Computed values

With r²SCAN, we obtain for Cr2NiS4 (space group C2/m, monoclinic) an elastic shear modulus of 54.6 GPa, a Young's modulus of 134 GPa, a Poisson coefficient of 0.23, a D_calc of 4.28 g/cc, a modulus of hydrostatic compression of 80.0 GPa and an A_U of 0.32.
With HSE, we obtain for TiO(SO4)·H2O (space group P212121, orthorhombic) a calculated VBM–CBM gap of 4.20 eV.
Calculations on Sn2Ag3La2 (space group C2/m, monoclinic) with r²SCAN yield a single-crystal elastic constant C11 of 111 GPa, a single-crystal elastic constant C12 of 48.6 GPa, a single-crystal elastic constant C13 of 38.6 GPa, a single-crystal elastic constant C22 of 110 GPa, a single-crystal elastic constant C23 of 50.0 GPa and a single-crystal elastic constant C33 of 111 GPa.
With r²SCAN+rVV10, we obtain for Th3LaSe4 (space group Cmmm, orthorhombic) a Fermi-level density of states g(E_F) in the presence of SOC of 0.61 per eV per atom.
Calculations on Mg3GaAs3 (space group Pnma) with r²SCAN yield an electron occupation of the 4s subshell per gallium atom of 1.1, a gallium 4s band centre (filled states only, valence band top at zero) of -7.67 eV, an electron occupation of the 4p subshell per gallium atom of 2.1, an electron occupation of the 4s subshell per arsenic atom of 1.7, an arsenic 4s band centre (filled states only, valence band top at zero) of -10.64 eV and an electron occupation of the 4p subshell per arsenic atom of 4.5.
With r²SCAN, we obtain for Ni10LaSi2 (space group Immm, orthorhombic) a density of electronic states at ε_F of 0.74 per eV per atom.
Calculations on AlIr2TiSr (space group I-4m2, tetragonal) with r²SCAN yield an electron occupation of the 3d subshell per titanium atom of 2.8, a mean energy of the filled titanium 3d states measured from the Fermi level of -2.37 eV, an electron occupation of the 5d subshell per iridium atom of 8.3, a mean energy of the filled iridium 5d states measured from the Fermi level of -2.97 eV, an electron occupation of the 3p subshell per aluminum atom of 2.2 and a mean energy of the filled aluminum 3p states measured from the Fermi level of -3.51 eV.
With r²SCAN, we obtain for Ru2ZrAl (space group P4/mmm) an average volume per atom of 15.3 Å^3/atom.
Calculations on NbTa9SeS3 (space group P4mm, tetragonal) with r²SCAN+rVV10 yield an ε′(633 nm) of -0.62 and an imaginary part of the relative permittivity at 633 nm of 22.
Calculations on K2TlYF6 (space group R3) with HSE yield a calculated VBM–CBM gap of 6.28 eV.
With r²SCAN, we obtain for OsIrBaO6 (space group Imma, orthorhombic) a ΔE_f of -1.52 eV per atom.
With r²SCAN, we obtain for CuPaGe (space group P-6m2, hexagonal) an average atomic basin volume of protactinium from Bader analysis of 21.9 Å^3, an average atomic basin volume of copper from Bader analysis of 15.6 Å^3 and an average atomic basin volume of germanium from Bader analysis of 19.4 Å^3.
With r²SCAN, we obtain for MnCrB3 (space group Cmcm, orthorhombic) a Mn NQCC (absolute value) of 7.08 MHz and a max. NQR freq. (Mn) of 2.01 MHz.
Calculations on Ni2BaP2 (space group I4/mmm, tetragonal) with r²SCAN yield an average QTAIM charge of Ba of 1.31 e, an average QTAIM charge of Ni of 0.12 e and an average QTAIM charge of P of -0.78 e.
With r²SCAN+rVV10, we obtain for TaCs2SBr5 (space group I4mm, tetragonal) an average volume per atom of 33.2 Å^3/atom.
With r²SCAN+rVV10, we obtain for C12H25Cl3CuN4 (space group R3, rhombohedral) a Cl NQCC (absolute value) of 19.1 MHz and a max. NQR freq. (Cl) of 9.63 MHz.